Computed values

formula  space group  theory  magnetic moment [μB/atom]
HKN2Si  Cmce, No. 64  r²SCAN+rVV10  0.00